At the B3LYP-D4/C-PCM level, the second transition state in the aqueous cleavage of the Si-C bond of SiF3-CH2NH2 (a cluster model of a low-k film, as made or after a plasma) by acid hydrolysis with H3O⁺ (3 further explicit waters, etchant at 1 mol/L, associative path; at this point: Si-C breaks and H transfer) shows a Si-C distance (bond to the leaving group) of 2.315 Å and a magnitude of the imaginary frequency of 1476 cm-1.
At the transition-state theory with Eckart tunneling on r2SCAN-D4//ωB97X-D3(BJ) level, the gas-phase formation of TaH2F3 and HF from TaHF4 and H2 by protonolysis (remark: the same calculation in ωB97M-V missed its lab check on rates) shows a log10 of the rate constant in cm³ molecule⁻¹ s⁻¹ (100 °C, high-pressure limit) of -34.6, a log10 of the rate constant in cm³ molecule⁻¹ s⁻¹ (200 °C, high-pressure limit) of -29.5, a log10 of the rate constant in cm³ molecule⁻¹ s⁻¹ (300 °C, high-pressure limit) of -26.3 and a log10 of the rate constant in cm³ molecule⁻¹ s⁻¹ (400 °C, high-pressure limit) of -24.1.
According to r2SCAN+rVV10, I-covered Au(100) at a coverage of 0.7 I atoms/nm², starting from the clean surface (simulation cell with a 1.34 nm² cross-section parallel to the surface) has a number of broken back bonds in the cell of 0.
According to r2SCAN+rVV10//rev-vdW-DF2, H transfer from adsorbed HCOOH to the surface, leaving adsorbed HCOO, on Rh(211) already bearing 1.7 MeCp ligands per square nanometer (1.78 nm² of surface per periodic cell) (remark: the same calculation in rev-vdW-DF2 missed its lab check on clean surfaces' barriers; the layer has a lower arrangement that the search missed; any barrier to entering the layer is left out; the slab's lower magnetic state isn't used) has an energy of the transition state relative to the gas-phase reactant of -0.96 eV.
At the r2SCAN-D4//ωB97X-D3(BJ) level, the gas-phase silylation Ni(Me-amd)2 + Si2H6 → Ni(Me-amd)(SiH3) + SiH3N(C(CH3)(NCH3))(CH3) (Me-amd: N,N'-dimethylacetamidinate) (remark: not checked against measurements) shows a reaction enthalpy at 298 K of 75.3 kJ/mol.
According to r2SCAN, Al substituting for Ni at the coincidence interface of Si-terminated NiSi2(111) with Ta-terminated WC-type TaN(0001) (substituting on the most open Ni site, one solute atom per 0.88 nm², matched at 7:12 surface cells, rotated by 10.9°, TaN strained by -1% and -1%) (remark: not checked against measurements; an idealized interface, with no sites tried inside the TaN) has a segregation energy from a substitutional site in bulk NiSi2 (negative if bound) of -1.24 eV.
According to r2SCAN ΔSCF on r2SCAN+rVV10 geometries, an Al atom (bonded to H and 2 C, and to O of the surface) of intact adsorbed AlHMe2 on amorphous HfO2 with 6.7 OH per nm² (coverage 0.84 per nm²) (remark: its lab check passed, but had no case like this; one small patch, and a learned potential made the glass; its calibration, in a metal, may not carry over) has a core-level Al 2p3/2 binding energy (from the vacuum level of the adsorbate-free surface, calibrated to one measured line) of 77.00 eV.
At the HSE06//r2SCAN+rVV10 level, the removal of one surface atom as GaBr3(g) on GaN(0001) with 75% of the surface Ga atoms terminated by NH2 and 25% by NH3, after replacement of 5.7 NH2/nm² with Br (simulation cell with a 1.05 nm² cross-section parallel to the surface) (remark: not checked against measurements; a rebuilt layer, which a real surface needn't reach; an upper bound; the polar slab has an unscreened field) shows a removal energy (at the easiest site found, with any ligands taken from the surface) of 3.76 eV.
At the RPBE//rev-vdW-DF2 level, the reaction SiI2N(CH3)2* → N(CH3)2* + SiI2* on Si-terminated HfSi(210) (axes b < c < a) (remark: only an estimate, as no saddle converged) shows an activation barrier from the adsorbed reactant of 0.45 eV.
At the r2SCAN level, a substrate-free layer, 0.4 nm thick, parallel to the (001) plane of diplatinum silicide (I4/mmm) (3-atomic-layer slab with two Si-terminated surfaces) shows a relaxed interlayer spacing (layers 1 and 2 from the top) of 1.430 Å and a relaxed interlayer spacing (layers 2 and 3 from the top) of 1.430 Å.
At the r2SCAN+rVV10 level, the band of the bend of OH bonded to Si (mixed with the Si-O stretch of OH bonded to Si; motion of the slab's own bonds; the lower in wavenumber of 2 such; one mode per cell) at the reacting site after the step O-SiMe3* + [AlMe2(OiPr)]2 → O-Al2Me3(OiPr)2* + SiMe4 (earlier: SiMe3(NMe2) binds at O-H and loses NMe2 as HNMe2) on α-cristobalite SiO2(101) with 4.9 single silanols per nm² (1.6 nm² cell) (remark: the product may have lower forms) shows a share of the named motion in the band of 41 %.
At the r2SCAN+rVV10 level, the etch step (*Ge)2GeF2 + Cl2(g) → (*Ge)GeClF2 + *GeCl (Cl2 breaking the Ge-Ge back bond; once the site has reacted with 1 F2) on Ge(111), with one F on each top Ge atom (1.25 nm² cell) (remark: an adsorbed atom starts beneath the surface) shows a zero-point correction to the activation barrier (from the adsorbed state) of -0.01 eV, a zero-point correction to the transition-state energy (relative to the separated reactants) of 0.01 eV and a zero-point correction to the adsorption energy before reaction of 0.02 eV.
According to r2SCAN+rVV10, the etch step H2O2(g) → H2O (near the surface, with no covalent bond to it) + O (on the site's neighbour Si and a further Ge), with the surface's Si-Ge parted (the first reaction of H2O2 near the Si-Si back bond of (*Ge)(*GeH)(*Si)SiH) on H-covered Si0.5Ge0.5(100) surface (2×1, 1 H on each dimer atom) (near the site: one Si that starts bonded to Si at 2.36, Si at 2.36, Si at 2.39 and Ge at 2.41 Å, 1.22 nm² cell) (remark: one random arrangement of the alloy) has a zero-point correction to the activation barrier (from the adsorbed state) of -0.08 eV, a zero-point correction to the transition-state energy (relative to the separated reactants) of -0.04 eV, a zero-point correction to the adsorption energy before reaction of 0.03 eV and a zero-point correction to the reaction energy (from the separated reactants to the product) of 0.04 eV.
According to r2SCAN, Ti substituting for Ta (Ti_Ta) in Ta4N5 (I4/m) has a Bader charge of Ti of 1.81 e, a magnetic moment of Ti of 0 μB, a relaxation volume of -1.7 Å³ and a shortest Ti-N distance of 2.02 Å.
According to ωB97X-D3(BJ), the transition state of the gas-phase protolysis Sc(MeCp)3 + CH3OH → Sc(CH3O)(MeCp)2 + MeCpH (singlet path; MeCpH: 1-methylcyclopentadiene) has a Sc-C distance (breaking bond) of 2.69 Å, a Sc-C Mayer bond order (breaking bond) of 0.56, a H-O distance (breaking bond) of 1.30 Å, a H-O Mayer bond order (breaking bond) of 0.33, a Sc-O distance (forming bond) of 2.07 Å and a Sc-O Mayer bond order (forming bond) of 0.56.
At the PBEsol ΔSCF on r2SCAN geometries level, the Hf–Hf complex (Hf_Si–Hf_Si) in beta-trisilicon tetranitride (charge 0, atom: N with 1 Si at 1.67 Å and 2 Hf at 1.98 Å, 2.0 Å from the defect) (remark: such values missed their lab check) shows a core-level N 1s binding-energy shift (relative to the same site in the perfect crystal) of -1.16 eV and a core-level N 1s binding-energy shift (relative to the mean over N's sites in the perfect crystal) of -1.06 eV.
At the r2SCAN+rVV10//rev-vdW-DF2 level, SiH4 adsorbed on Si-terminated Mo3Si(110) precovered with 17.7 F per nm² (1.35 nm² cell) (remark: the same calculation in rev-vdW-DF2 missed its lab check on clean surfaces; the surface itself rearranges; it may split as it lands; it binds differently on the clean surface) shows a change in adsorption energy from the clean surface (positive if weaker) of 1.33 eV.
At the HSE06 level, Hf_Al defect near the interface between amorphous HfO2 and the amorphous Al2O3 beneath it (distance to interface 1 = 2.1 Å, in a-Al2O3, O coordination number 5) (remark: one site in one model; one charge is only metastable; the glass itself may hold the carrier; this method missed its lab check) shows a transition level above valence band of amorphous HfO2 (+1/0) of 5.40 eV, a transition level below conduction band of amorphous HfO2 (+1/0) of 0.15 eV, a transition level above valence band of amorphous Al2O3 (+1/0) of 5.47 eV and a transition level below conduction band of amorphous Al2O3 (+1/0) of -0.04 eV.
According to r2SCAN, an O atom (bonded to 3 Ga; 2.90 Å from the defect) at an O vacancy with one H 3.9 Å away (charge -1; as H on metal; the missing O was bonded to 2 Ga and 2 Zn; the metals nearest to the vacant site are Ga at 1.4 Å, Ga at 1.7 Å, Ga at 2.1 Å, Ga at 3.0 Å and Ga at 3.6 Å) in amorphous Ga-Zn oxide (Ga:Zn = 5:1) (remark: not checked against measurements; a learned potential made the glass; metals trap two of the electrons; without the cell's charged background, about 0.2 eV higher per unit of positive charge; with the core hole its sign may differ) has an initial-state O 1s binding-energy shift (relative to its element's mean in the defect-free film) of 0.19 eV and an initial-state O 1s binding-energy shift (relative to the same atom without the defect) of 0.19 eV.
According to r2SCAN, interstitial S (S_i) diffusion in platinum (Fm-3m) (S in 5-fold Pt coordination at the rate-determining saddle point for three-dimensional diffusion) (remark: run without spin, though r2SCAN would give the crystal moments; rough, from a coarse k-mesh) has a relaxation volume of 23.3 Å³.
According to HSE06-D3(BJ) on r2SCAN+rVV10 geometries, a lone H2S molecule on free-standing monolayer 1H-MoS2 with one Mo and its full shell of six S neighbours removed (dissociative adsorption, chemisorbed) (remark: one such state, which may not be the lowest) has a net spin moment of 2 μB, a size of the largest atomic moment that opposes the main one (in its PAW sphere) of 0.59 μB, a size of the largest atomic moment (in its PAW sphere) of 0.86 μB and a calculated gap between the filled and empty levels at Γ (in a periodic sheet of 74 atoms) of 0.96 eV.
According to LDA, a parallel bilayer of Sb2Te3 in AbCaB BcAbC stacking (sites labeled bottom to top, uppercase for anions and lowercase for cations) (remark: not checked against measurements) has an energy relative to AbCaB CaBcA stacking of 198.67 meV per unit cell and an interlayer spacing between the facing atomic planes of 3.688 Å.
According to HSE06, the Ca–Cl complex (Ca_Ga–Cl_O) in beta-gallium sesquioxide (C2/m) (lowest formation energy configuration for each q) (remark: not checked against measurements) has a change in formation energy at a hydrostatic volume change of -1.5% (charge 0) of 372 meV, a change in formation energy at a hydrostatic volume change of +1.5% (charge 0) of -365 meV, a change in formation energy at -2% biaxial strain in the (001) plane (charge 0) of 613 meV, a change in formation energy at +2% biaxial strain in the (001) plane (charge 0) of -622 meV, a change in formation energy at -1% strain under uniaxial stress along [100] (charge 0) of 67 meV and a change in formation energy at +1% strain under uniaxial stress along [100] (charge 0) of -69 meV.
According to r2SCAN with half a core hole, an O atom (neighbours Ga at 1.82 Å (which has 4 O), Zn at 1.89 Å (4 O), Zn at 1.90 Å (5 O)) in a-InGaZnO4 (low density, 5.53 g/cc) (quenched, defect-free, sample ID 6, 1 eV broadening applied, energy calibrant: measured ZnO peak) (remark: not checked against measurements; a learned potential made the glass) has a peak cross-section of the O K-edge absorption (1st of 2 peaks) of 1.16 Mb and a peak cross-section of the O K-edge absorption (2nd of 2 peaks) of 0.50 Mb.
According to LAK on r2SCAN geometries, an O atom (bonded to 1 Ga and 2 Zn at 1.81 to 1.92 Å) (the higher in coupling of 2 such) in amorphous Ga-Zn oxide (Ga:Zn = 1:5) (defect-free, quenched sample 6) (remark: such values missed their lab check; a learned potential made the glass) has a quadrupole coupling C_Q of ¹⁷O of 4.05 MHz.
According to r2SCAN, interstitial hydrogen near the interface between Al2O3 and Ge(001) (0.9 Å into the amorphous Al2O3 from interface 1, the upper (001) face of Ge against Al2O3, bonded to 1 O at charge +1, bonded to 1 O at charge -1, Fermi level at the VBM of Ge, against H2 molecules) (remark: one site in one model; includes a wider rearrangement of the stack; the H stays a proton, with its electrons on the stack's own atoms; not checked against measurements) has a formation energy (charge 0) of -0.07 eV and a formation energy (charge -1) of -0.09 eV.
At the HSE06 level, an O atom (bonded to 1 Zn at 1.97 Å and 2 Hf at 2.00 to 2.18 Å; 3.5 Å from the defect's centre; 1.2 Å into the amorphous HfO2 from the interface) at an O vacancy (charge 0; 2.0 Å into the amorphous InGaZn4O7 from the interface) in a stack of amorphous HfO2/amorphous InGaZn4O7 heterostructure (remark: one small model of the interface; includes a wider rearrangement of the stack; atoms move off their sites) shows an intrinsic-atomic-orbital (IAO) charge of O (ground state) of -0.99 e.
According to r2SCAN+rVV10, a C atom (bonded to 3 H and Al, and to Al of the surface) of intact adsorbed AlMe2Cl on AlN(0001), with three F for every four top Al atoms (coverage 1.00 per nm²) (remark: the slab has an unscreened polarization field; at best metastable, as a reacted form is lower; a bond of the surface opens) has a shortest bond length C-H of 1.10 Å, a longest bond length C-H of 1.11 Å, a bond length C-Al of 2.00 Å, a bond length C-Al (to the surface) of 2.10 Å and a height above the adsorbate-free surface's top heavy atom of 0.4 Å.
At the r2SCAN level, heavily doped Si (Fd-3m) with V substituting for 0.781% of the host atoms (3.9×10²⁰ cm⁻³) (non-SOC calculation, ordered array of neutral impurities, host at its undoped r2SCAN lattice constants) (remark: not checked against measurements; its carriers are neither clearly free nor bound) shows a calculated change in the band gap on doping (between the host-like band edges) of 0.048 eV.
According to rev-vdW-DF2, Si diffusion toward the bulk at the Nb(110) surface (1.6 Si per nm², inward diffusion, most stable site on the surface to most stable site at 2.15–4.3 Å depth) (remark: not checked against measurements; a lower route may have been missed; the saddle leads to a state with a displaced host atom) has an overall barrier (without zero-point energy) of 3.53 eV, a zero-point correction to the barrier of 0.01 eV and a rate prefactor (300 °C) of 2.3e+12 s⁻¹.
According to transition-state theory on r2SCAN+rVV10 with RPBE's prefactor, a single Ag adatom at a close-packed step of fcc Co(100) (remark: this method missed its lab check on barriers; the prefactor is assumed, and may be tenfold off) has a rate per path of descending the step by exchange (25 °C) of 0.0014 s⁻¹, a rate per path of descending the step by exchange (100 °C) of 1.5 s⁻¹, a rate per path of descending the step by exchange (250 °C) of 4300 s⁻¹ and a rate per path of descending the step by exchange (400 °C) of 350000 s⁻¹.
At the DD-RSH-CAM level, Bi substituting for Si (Bi_Si) in zircon (ZrSiO4) (remark: this method missed its lab check on levels) shows a zero phonon line (electron capture at charge 0) of 4.01 eV, a relaxation energy (electron capture at charge 0) of 1.18 eV, a mean phonon energy (electron capture at charge 0) of 81 meV, a lower bound on the Huang Rhys factor (electron capture at charge 0) of 14.6, a classical barrier to nonradiative capture (electron capture at charge 0) of 1.70 eV and an emission peak if radiative (electron capture at charge 0) of 2.83 eV.